DFT results

monoclinic La7Os4C9 (C2/m, monoclinic) was studied in r2SCAN, where its La 5d orbital occupancy per atom equals 2.0, its occupied La 5d band center relative to the Fermi level equals -2.83 eV, its La 4f orbital occupancy per atom equals 0.2, its occupied La 4f band center relative to the Fermi level equals -2.19 eV, its Os 5d orbital occupancy per atom equals 6.6 and its occupied Os 5d band center relative to the Fermi level equals -3.50 eV. Within r2SCAN+rVV10 shifted to the HSE06 gap, monoclinic CsHfSe2F (P2_1/m, monoclinic) is found to have a calculated offset of the absorption onset above the band gap of 0.27 eV, a direct optical absorption onset E_onset at 10 μm⁻¹ of 2.59 eV, a coefficient of direct absorption for 589 nm light of 0.00 per μm and a limiting efficiency of a 0.5-micrometre-thick solar cell based on the direct absorption spectrum of 11.8 %. triclinic Cu2C3S3 (P-1, triclinic) was studied in r2SCAN, where its elastic tensor component C24 equals -24.3 GPa, its elastic tensor component C25 equals -3.8 GPa, its elastic tensor component C26 equals -40.7 GPa, its elastic tensor component C34 equals 10.2 GPa, its elastic tensor component C35 equals -24.4 GPa and its elastic tensor component C36 equals -7.0 GPa. La2C (Cmce) was studied in r2SCAN+rVV10, where its lightness in the CIE L*a*b* color space equals 74, its CIELAB red-green coordinate a* equals 1, its b* value equals -3 and its CIE 1976 a,b chroma equals 3. BaNd2PtO5 (P4/mbm) was studied in r2SCAN, where its bulk-to-shear modulus ratio equals 2.37, its longitudinal elastic wave velocity (vl) equals 5.01 km/s, its transverse wave speed cT equals 2.60 km/s, its mean sound speed equals 2.91 km/s, its Debye temperature (ΘD) equals 350 K and its glass limit of κ_lat equals 0.93 W m-1 K-1. CdThTeO6 (P-31c) was studied in r2SCAN, where its minimum Te–O interatomic distance equals 1.93 angstrom, its minimum Cd–O interatomic distance equals 2.29 angstrom and its minimum Th–O interatomic distance equals 2.34 angstrom. rhombohedral ZnAl (R-3m, rhombohedral) was studied in r2SCAN, where its imaginary part of the interband dielectric function at 0.5 eV equals 115, its imaginary part of the interband dielectric function at 0.75 eV equals 72, its imaginary part of the interband dielectric function at 1 eV equals 49, its imaginary part of the interband dielectric function at 1.25 eV equals 40, its imaginary part of the interband dielectric function at 1.5 eV equals 43 and its imaginary part of the interband dielectric function at 2 eV equals 32. rhombohedral Ba6IrCu (R-3, rhombohedral) was studied in r2SCAN, where its density of states at the Fermi energy including spin-orbit interaction equals 0.79 per eV per atom. Within r2SCAN, La2CuIn (P4/mmm) is found to have a wavelength of the dip in reflectivity of 690 nm and a reflectivity at the dip wavelength of 55 %. Within r2SCAN, tetragonal Fe2Zn3 (I4/mmm, tetragonal) is found to have an EFG Vzz (Fe) of 4.19 ×10²¹ V/m² and a η of the EFG at Fe of 0.00. Within r2SCAN+rVV10, monoclinic (NH4)2MgF4 (P2_1/c, monoclinic) is found to have a c-axis hole effective mass of 2.4 m_e and a hole effective mass along the b axis of 2.7 m_e. Within r2SCAN, ScFe8Al3 (P3m1) is found to have an average net Bader charge per Sc atom of 1.49 e, an average net Bader charge per Fe atom of -0.54 e and an average net Bader charge per Al atom of 0.96 e. rhombohedral Li2AgLaBr6 (R3, rhombohedral) was studied in r2SCAN+rVV10, where its effective mass of holes in the a–b plane equals 3.3 m_e and its c-axis hole effective mass equals 2.1 m_e. Within r2SCAN+U shifted to the HSE06 gap, monoclinic cobalt metagermanate is found to have a direct optical absorption onset E_onset at 1 μm⁻¹ of 3.98 eV, a calculated offset of the absorption onset above the band gap of 1.05 eV, a direct optical absorption onset E_onset at 10 μm⁻¹ of 4.80 eV, a coefficient of direct absorption for 589 nm light of 0.00 per μm and a limiting efficiency of a 0.5-micrometre-thick solar cell based on the direct absorption spectrum of 0.4 %. Within r2SCAN, Pd2In3 (P-3m1) is found to have a Pd 4d orbital occupancy per atom of 9.3, an occupied Pd 4d band center relative to the Fermi level of -3.43 eV, an In 5s orbital occupancy per atom of 1.0, an occupied In 5s band center relative to the Fermi level of -6.15 eV, an In 5p orbital occupancy per atom of 2.0 and an occupied In 5p band center relative to the Fermi level of -3.47 eV. monoclinic In2(BF4)F (Cm, monoclinic) was studied in r2SCAN+rVV10 shifted to the HSE06 gap, where its direct optical absorption onset E_onset at 10 μm⁻¹ equals 1.51 eV and its limiting efficiency of a 0.5-micrometre-thick solar cell based on the direct absorption spectrum equals 32.1 %. Within r2SCAN + SOC, monoclinic CsAuI2Br2 (P2_1/c, monoclinic) is found to have a bandgap (r2SCAN, SOC included) of 0.98 eV. monoclinic Ca3SmSb3 (Cc, monoclinic) was studied in r2SCAN+rVV10 shifted to the HSE06 gap, where its refractive index extrapolated to infinite wavelength equals 3.52, its ε∞ equals 12.4, its optical constant n at 589 nm equals 3.87, its optical birefringence (λ → ∞) equals 0.092, its 589 nm birefringence equals 0.179 and its direct optical absorption onset E_onset at 1 μm⁻¹ equals 1.18 eV. monoclinic KTlSO4 (P2_1/m, monoclinic) was studied in r2SCAN, where its cell volume per atom equals 18.0 Å^3/atom. orthorhombic AgZnAl14 (Amm2, orthorhombic) was studied in r2SCAN, where its hyperbolic bandwidth equals 0.00 eV and its average interband ε₂ between 800 and 2500 nm equals 116. InCrSbO6 (P42nm) was studied in r2SCAN + SOC, where its orbital moment μL of Cr for spins parallel to the c axis equals -0.029 Bohr magnetons and its orbital moment μL of Cr for spins parallel to the a axis equals -0.035 Bohr magnetons. Within r2SCAN, V5Ge3C (P63/mcm) is found to have an average net Bader charge per V atom of 1.03 e, an average net Bader charge per Ge atom of -1.17 e and an average net Bader charge per C atom of -1.63 e. orthorhombic La4GaBiN (Cmcm, orthorhombic) was studied in r2SCAN+rVV10, where its absolute value of eQV_zz/h at the bismuth nucleus equals 147 MHz, its Bi NQR frequency ν_NQR (highest line) equals 23.6 MHz, its EFG Vzz (N) equals 2.24 ×10²¹ V/m², its η of the EFG at N equals 0.10, its absolute value of eQV_zz/h at the nitrogen nucleus equals 1.11 MHz and its N NQR frequency ν_NQR (highest line) equals 0.858 MHz. Within r2SCAN shifted to the HSE06 gap, orthorhombic MgSiAsP (I2_12_12_1, orthorhombic) is found to have a calculated offset of the absorption onset above the band gap of 0.79 eV, a direct optical absorption onset E_onset at 10 μm⁻¹ of 3.21 eV, a coefficient of direct absorption for 589 nm light of 0.018 per μm and a limiting efficiency of a 0.5-micrometre-thick solar cell based on the direct absorption spectrum of 6.8 %. Within r2SCAN, tetragonal ZrMn2Pt9 (P4/mmm, tetragonal) is found to have a saturation magnetic polarisation Js of 0.59 T and a spin polarization at EF of 24 %. Within r2SCAN, FeNi3Pd12 (P4/mmm) is found to have a magnetization M of 0.65 μB/atom. Within r2SCAN+rVV10, Na2AgRhBr6 (R3) is found to have an Ag 4d orbital occupancy per atom of 9.9, a centroid of the occupied Ag 4d PDOS (E_VBM = 0) of -2.51 eV, a Rh 4d orbital occupancy per atom of 7.8, a centroid of the occupied Rh 4d PDOS (E_VBM = 0) of -1.84 eV, a Br 4p orbital occupancy per atom of 5.4 and a centroid of the occupied Br 4p PDOS (E_VBM = 0) of -2.23 eV. Rb4Np3PuO12 (C2/m) was studied in r2SCAN+U, where its calculated energy gap equals 1.30 eV. Within r2SCAN, orthorhombic HfTaCo (Fmmm, orthorhombic) is found to have a plasma energy of 2.63 eV, a vF,rms of 2.28 ×10⁵ m/s, a product of resistivity and mean free path of 18.5 ×10⁻¹⁶ Ω m², an ωp,min of 2.29 eV, a largest principal plasma frequency of 2.98 eV and a resistivity scaling figure of merit ρλ for the best axis of 15.0 ×10⁻¹⁶ Ω m². Within r2SCAN, AuAsF6 (C2/c) (remark: elastically unstable) is found to have an elastic tensor component C11 of 24.4 GPa, an elastic tensor component C12 of 8.8 GPa, an elastic tensor component C13 of 14.1 GPa, an elastic tensor component C22 of 17.4 GPa, an elastic tensor component C23 of 9.0 GPa and an elastic tensor component C33 of 24.3 GPa. monoclinic Na2InUBr8 (P2/m, monoclinic) was studied in r2SCAN+U, where its cell volume per atom equals 32.7 Å^3/atom. Within r2SCAN+rVV10 shifted to the HSE06 gap, triclinic C14H6Ag2N2O10U (P-1, triclinic) is found to have a direct optical absorption onset E_onset at 1 μm⁻¹ of 3.57 eV, a calculated offset of the absorption onset above the band gap of 0.07 eV, a direct optical absorption onset E_onset at 10 μm⁻¹ of 4.33 eV, a coefficient of direct absorption for 589 nm light of 0.00 per μm and a limiting efficiency of a 0.5-micrometre-thick solar cell based on the direct absorption spectrum of 0.7 %.